Within r²SCAN+rVV10, C14H10O6S (P21/m, monoclinic) is found to have an electrons per atom (filled shells, C 2p) of 2.7, a band centre from the valence band top (filled shells, C 2p) of -4.29 eV, an electrons per atom (filled shells, H 1s) of 0.6, a band centre from the valence band top (filled shells, H 1s) of -5.52 eV, an electrons per atom (filled shells, O 2p) of 4.7 and a band centre from the valence band top (filled shells, O 2p) of -3.26 eV.

Ti3AlRbO8 (Cm, monoclinic) was studied in r²SCAN, where its electrons per atom (filled shells, O 2p) equals 5.0 and its band centre from the valence band top (filled shells, O 2p) equals -2.33 eV.

YNiF6 (P-1) was studied in r²SCAN+U, where its electrons per atom (filled shells, Y 4d) equals 0.9, its band centre from the valence band top (filled shells, Y 4d) equals -3.04 eV, its electrons per atom (filled shells, Ni 3d) equals 7.8, its band centre from the valence band top (filled shells, Ni 3d) equals -3.25 eV, its electrons per atom (filled shells, F 2p) equals 5.6 and its band centre from the valence band top (filled shells, F 2p) equals -2.55 eV.

Within r²SCAN, HfMn2S4 (P4122, tetragonal) is found to have an electrons per atom (filled shells, Mn 3d) of 5.3, a band centre from the valence band top (filled shells, Mn 3d) of -2.92 eV, an electrons per atom (filled shells, Hf 5d) of 2.5, an electrons per atom (filled shells, S 3p) of 4.9 and a band centre from the valence band top (filled shells, S 3p) of -3.40 eV.